Simulation summary

Crystal, Symmetry, Functional, Result
Nb2Br5Cl3, Cm, PBE+D3(BJ), avg. NN distance (Cl) 2.510 Å; avg. NN distance (Br) 2.487 Å
Cs2SiCl3F3, Fmm2, DFT (r2SCAN), avg. NN distance (Cl) 2.262 Å